DFT results

| Compound | Functional | Remark | ΔE_ads from the free atom (negative = exothermic) [eV] |
|---|---|---|---|
| single O adatom on the Cu(110) surface | r²SCAN+rVV10 | not checked against measurements | -4.702 |
| single Mn adatom on the Pd(111) surface | GGA-PBEsol | the same calculation in r2SCAN+rVV10 missed its lab check on metal adatoms | -4.050 |
| one adsorbed W atom on a (110)-oriented Ta substrate compressed by 3% along both in-plane directions | RPBE | the same calculation in r2SCAN+rVV10 missed its lab check on metal adatoms | -6.059 |
| Na/MgO(100) (single adatom, bare surface) | rev-vdW-DF2 | the same calculation in r2SCAN+rVV10 missed its lab check on metal adatoms | -0.358 |
| isolated Ni adatom on a 1T-SnS₂ monolayer | GGA-PBEsol | the same calculation in r2SCAN+rVV10 missed its lab check on metal adatoms | -5.238 |
| a single Cu adatom on two layers of pseudomorphic Co on Rh(111) | GGA-PBEsol | the same calculation in r2SCAN+rVV10 missed its lab check on metal adatoms; the adatom is metastable, as it's lower once it enters or rearranges the surface; the added element's arrangement is assumed | -3.373 |
| single S adatom on the adsorbate-free W-terminated WC(0001) face | RPBE | not checked against measurements | -6.049 |